Simulation summary

We ran r²SCAN on a Ga atom (neighbours O at 1.82, 1.83 and 1.85 Å; H at 1.63 Å; nearest metal Zn at 2.70 Å; 1.63 Å from the defect) at an O vacancy holding two H (charge +2; as one H on metal and a hydroxyl; the missing O was bonded to 1 In, 1 Ga and 1 Zn; nearest metals Zn at 1.9 Å, Ga at 2.0 Å, In at 2.5 Å, Ga at 2.7 Å and Ga at 3.1 Å) in amorphous InGaZnO4 (remark: not checked against measurements; a learned potential made the glass; without the cell's charged background, about 0.2 eV higher per unit of positive charge; with the core hole its sign may differ) and found that its Ga 1s BE shift (initial state only) vs. mean Ga BE of the defect-free film is 0.32 eV and its initial-state gallium 1s core-electron binding energy minus that of the same atom without the defect is 0.50 eV.

We ran r²SCAN on a Ga atom (bonded to 5 O; 3.99 Å from the defect) at an O vacancy (charge 0; the missing O was bonded to 4 Ga; nearest metals Ga at 1.4 Å, Ga at 2.0 Å, Ga at 2.1 Å, Ga at 2.2 Å and Ga at 3.4 Å) in Ga2O3 in the amorphous phase (remark: not checked against measurements; a learned potential made the glass; with the core hole its sign may differ) and found that its Ga 1s BE shift (initial state only) vs. mean Ga BE of the defect-free film is 0.28 eV and its initial-state gallium 1s core-electron binding energy minus that of the same atom without the defect is 0.12 eV.